Calculated properties

r²SCAN gives AgPN2 [I-42d, No. 122] (T = 600 K) a frequency below which heat is carried (50%) of 65 cm-1 and a frequency below which heat is carried (90%) of 439 cm-1. r²SCAN+rVV10 gives PbBi2S4 [Pnma] (remark: without LO-TO splitting) a highest zone-center phonon frequency of 297 cm⁻¹. r²SCAN+U predicts that GaCrTeO6 [P42nm] has a volume of 10.4 Å³ per atom. r²SCAN+U and HSE06 predicts that ZrWO4 [I4_1/amd, No. 141] has a strongest infrared line of 326 cm-1, a strongest infrared line's intensity of 4002 km/mol, a total infrared intensity of 6462 km/mol and a highest polar longitudinal frequency of 650 cm-1. HSE06 + spin-orbit coupling gives Ag2CuAsO4 [P1, No. 1] a undoped conductivity over relaxation time (best conducting, 600 K) of 0.00045 ×10¹⁸ per Ω m s, a undoped conductivity over relaxation time (best conducting, 900 K) of 0.026 ×10¹⁸ per Ω m s, a undoped conductivity over relaxation time (second, 600 K) of 0.00025 ×10¹⁸ per Ω m s, a undoped conductivity over relaxation time (second, 900 K) of 0.014 ×10¹⁸ per Ω m s, a undoped conductivity over relaxation time (third, 600 K) of 0.00015 ×10¹⁸ per Ω m s and a undoped conductivity over relaxation time (third, 900 K) of 0.0092 ×10¹⁸ per Ω m s. r²SCAN + spin-orbit coupling predicts that holes in α-AuSe [C2/m] (remark: The undoped crystal's own electrons and holes change the coefficient by 10 μV/K or more up to 10²¹ per cm³ at 300 K, up to 10²¹ at 600 K and up to 10²¹ at 900 K, and the second set's often at heavier doping and lower temperature too. Those values, of which some even have their sign reversed, hang on the overlap, and on giving electrons and holes the same relaxation time. r2SCAN can close a real gap. HSE06 gives these bands no gap) has a Seebeck coefficient at 600 K (doping 1e+18 per cm³) of -12 μV/K, a Seebeck coefficient at 600 K (doping 1e+19 per cm³) of -12 μV/K, a Seebeck coefficient at 600 K (doping 1e+20 per cm³) of -11 μV/K and a Seebeck coefficient at 600 K (doping 1e+21 per cm³) of 6 μV/K. r²SCAN+U gives Sr2CoSi2O7 [P-42_1m, No. 113] a rms displacement along one axis at 0 K (Sr) of 0.042 Å, a rms displacement along one axis at 0 K (Co) of 0.042 Å, a rms displacement along one axis at 0 K (Si) of 0.042 Å and a rms displacement along one axis at 0 K (O) of 0.060 Å. r²SCAN and r²SCAN+rVV10 predicts that CH5FO4PSc [P2_12_12_1, No. 19] has a static dielectric constant of 6.4. r²SCAN gives Bi6O8S [R-3, No. 148] a highest phonon frequency of 626 cm-1, a mean phonon frequency of 247 cm-1, a Debye temperature of the mean phonon frequency of 475 K, a widest phonon gap of 32 cm-1, a zero point energy of 46.0 meV/atom and an isochoric specific heat at 298 K of 0.226 J/(g K). r²SCAN predicts that NdCrGe3 [P6_3/mmc, No. 194] has a highest mode slope of 7.1 cm-1/GPa, a highest mode Gruneisen parameter of 1.99, a least Gruneisen parameter of modes from 50 cm-1 of 1.0 and a bulk modulus of 81 GPa. r²SCAN and r²SCAN+rVV10 gives wurtz-stannite AgCd2GaSe4 [Pmn2_1, No. 31] a largest Pockels coefficient of 4.03 pm/V, a largest n3r of 73.6 pm/V and a largest n3r over the permittivity along the field of 7.28 pm/V. r²SCAN+U gives Ba2FeV2O9 [P21/m] (remark: has imaginary modes) a most imaginary phonon frequency of -40 cm-1, a highest phonon frequency of 969 cm-1 and a highest longitudinal phonon frequency at gamma of 962 cm-1. r²SCAN predicts that breathing pyrochlore CuInCr4S8 has a vibrational free energy (50 K) of 45 meV/atom, a vibrational free energy (100 K) of 43 meV/atom, a vibrational free energy (200 K) of 31 meV/atom, a vibrational free energy (298 K) of 9 meV/atom, a vibrational free energy (600 K) of -97 meV/atom and a vibrational free energy (1000 K) of -297 meV/atom. r²SCAN+U gives Ni2MnTi3(PO4)6 [R3, No. 146] (T = 600 K) a lattice thermal conductivity within one 100 nm grain (a) of 1.6 W/(m K), a lattice thermal conductivity within one 100 nm grain (b) of 1.6 W/(m K) and a lattice thermal conductivity within one 100 nm grain (c) of 1.4 W/(m K). r²SCAN+U gives Mg6CoO8 [Fm-3m, No. 225] a volume of 9.7 Å³ per atom. r²SCAN predicts that Na4BiIn3S8 [R-3m] has a mean on site force constant (Na) of 32 N/m, a mean on site force constant (Bi) of 129 N/m, a mean on site force constant (In) of 106 N/m and a mean on site force constant (S) of 91 N/m.